We ran DFT-r2SCAN on MgTa5O12 (space group C2) and found that its mean density of states in a window of roughly ±0.4 eV centred on EF is 0.160 states/eV per atom. When orthorhombic CaLaPt2Si4 (space group #38) (constrained to the CaLaNi2Si4 lattice) is calculated with DFT-PBEsol, the ΘD (elastic) is 364.4 K. When orthorhombic Co9Cu5 (space group #38) is calculated with SevenNet-0 (machine-learned potential), the isotropic shear modulus μ (Hill approximation) is 48.72 GPa, the polycrystalline Young's modulus (Hill) is 133.3 GPa, the Poisson's ratio (Voigt–Reuss–Hill average) is 0.368, the longitudinal wave speed cL in a polycrystal is 5.085 km/s, the polycrystalline shear wave velocity is 2.326 km/s and the ΘD (elastic) is 349.1 K. We ran WC on cubic Ag7Pb (space group #225) (remark: doubtful: the k-mesh, or the interpolation on it, may be too coarse) and found that its mean density of states in a window of roughly ±0.2 eV centred on EF is 0.287 states/eV per atom. We ran r2SCAN+rVV10 on trigonal Pd3Ag6Sn2Bi (space group #156) and found that its mean density of states in a window of roughly ±0.4 eV centred on EF is 0.289 states/eV per atom. We ran PET-OMat-S (machine-learned potential) on tetragonal Rh8Ga (space group #139) and found that its stiffness matrix element C44 is 130.4 GPa, its Poisson's ratio (Voigt–Reuss–Hill average) is 0.300, its longitudinal wave speed cL in a polycrystal is 5.580 km/s, its polycrystalline shear wave velocity is 2.983 km/s and its ΘD (elastic) is 410.4 K. When tetragonal BeCdGe2P4 (space group #82) is calculated with DFT-r2SCAN, the E_form is -0.21 eV atom⁻¹. When rhombohedral NdHI2 (space group #160) (constrained to the LaHI2 lattice) is calculated with mTASK (remark: doubtful), the mh* (harmonic average over directions) is 2.151 mₑ.